Computed values

crystal; space group; expt.; theory; remark; energy of formation [eV per atom]
FrScSe2; P63/mmc, hexagonal; -; PET-MAD-S 1.6 (machine-learned potential); -; -1.75
chalcopyrite ZnSnAs2; -; formation enthalpy -58.6 kJ/mol; MACE-MPA-0 (machine-learned potential); -; -0.20
ZnScTlSSe3; P1, triclinic; -; DFT-r2SCAN; -; -0.93
InGaAlSb3; C2221; -; DFT-r2SCAN; -; -0.24
Sr2PtO4; Cmmm; -; DFT-PBEsol; -; -1.96
Li2TlNO4; I-42m; -; DFT-PBEsol; -; -0.94
SrCaO4; C2, monoclinic; -; rSCAN; doubtful: it includes the strain energy of another functional's geometry; -2.16
MgPd2Zn; P4/mmm, tetragonal; -; DFT-HSE06; -; -0.80
RhPt; R-3m, rhombohedral; -; DFT-PBEsol; -; -0.01
ScIn3GaN5; R3m; -; DFT-PBEsol; -; -0.40
Ti6N; P-31m; -; DFT-PBEsol; -; -0.60
Cd2PbS2Te; Imm2, orthorhombic; -; mBEEF; -; -0.56